Calculated properties

Si vacancy plus 2 H atoms near the interface of Si₄O₅N₂ on an Si(001) substrate, 3.4 angstroms inside the silicon from interface 1 by HSE06 hybrid DFT (remark: one site in one model; a nearby site is lower; a lower state of another sort isn't counted; not checked against measurements) => passivation energy gain relative to 2 free H atoms (positive = bound), for charge +2 both with and without the added atoms 6.21 eV, passivation energy gain relative to 2 free H atoms (positive = bound), for charge +1 both with and without the added atoms 6.29 eV, passivation energy gain relative to 2 free H atoms (positive = bound), for charge -1 both with and without the added atoms 6.29 eV, passivation energy gain relative to 2 free H atoms (positive = bound), for charge -2 both with and without the added atoms 6.09 eV, binding energy relative to 2 free H atoms (positive if bound), Fermi level at the VBM of Si 6.41 eV, binding energy relative to 2 free H atoms (positive if bound), Fermi level at the CBM of Si 6.29 eV
additional O atom in a-Ru₅₀Ti₅₀, individual cell, minimum-energy site, local environment: Ti at 1.94, 1.95, 1.97, 1.98 Å by r2SCAN meta-GGA (remark: a learned potential made the glass) => O Bader charge -1.33 e, estimated oxygen partial volume v_O 6.2 Å³, max. host atom displacement (Ti moves most) 0.26 angstrom
bare (1̄11) surface of monoclinic HfO₂, surface Hf atom (bonded to 6 O, and to Br of the adsorbate; 1.3 Å below the adsorbate-free surface's top heavy atom; one of 2 alike) beside reacted Br2 (split into Br (on Hf) and Br (on O)), 0.76 nm⁻² coverage by PBEsol ΔSCF on r²SCAN+rVV10 geometries (remark: its lab check passed, but had no case like this; its calibration, in a metal, may not carry over; other products may be lower; less sure for a transition metal in a compound) => Hf 4f7/2 binding energy (referenced to the vacuum level of the adsorbate-free surface, calibrated to one measured line) 21.33 eV
the reaction SiH3Cl* → SiH2Cl* + H* on Si-terminated C54-TiSi2(111) precovered with 1.7 C6H6 per nm², 1.82 nm² cell by RPBE//rev-vdW-DF2 (remark: a pose with a barely broken bond is lower; an adsorbed state may be short-lived; the reactant is unbound in this method, so this means little) => forward activation barrier from the adsorbed reactant 0.10 eV
RuO₃(OH) on the Al/Ru-terminated (110) surface of RuAl by RPBE//rev-vdW-DF2 (remark: the same calculation in rev-vdW-DF2 missed its lab check) => formation energy E_f with respect to solid ruthenium and gaseous H₂O and H₂ 1.63 eV
the reaction HCHO* → CH2* + O* on Ru(0001) precovered with 0.6 cymene per nm², 1.59 nm² cell, cymene: p-cymene by r²SCAN+rVV10//rev-vdW-DF2 (remark: the same calculation in rev-vdW-DF2 missed its lab check on clean surfaces' barriers) => forward activation barrier from the adsorbed reactant 1.01 eV, reverse Ea relative to isolated adsorbed products 2.29 eV
Si(111), with one Br on each top Si atom, etch step (*Si)3SiBr + H2O(g) + H2O(g) → (*Si)3Si(OH) + HBr(g) + H2O(g) (H2O replacing Br, with a second H2O as the proton's relay), 1.15 nm² cell by transition-state theory on HSE06-D3(BJ)//r²SCAN+rVV10 with a ωB97M-V cluster correction (remark: r2SCAN+rVV10 missed its lab check on barriers) => log10 k (k in s⁻¹, reaction from the adsorbed state, 25 °C) -19.5, log10 k (k in s⁻¹, reaction from the adsorbed state, 250 °C) -8.0, log10 k (k in s⁻¹, reaction from the adsorbed state, 600 °C) -2.1
reaction Si₂H₆* → SiH₃SiH₂* + H* on Ru/Si-terminated CsCl-type RuSi(110) precovered with 14.4 Si per nm², surface cell area 0.97 nm² by r²SCAN+rVV10//rev-vdW-DF2 (remark: not checked against measurements; the surface itself rearranges) => energy change of the surface reaction, each species adsorbed on its own -0.41 eV